First-principles data

* Pb4Bi2Po2S5 (R-3m): r2SCAN+rVV10 energy above hull 2 meV/atom, cohesive energy 3.42 eV/atom, density 8.10 g/cm³, formation energy with spin-orbit coupling -0.398 eV/atom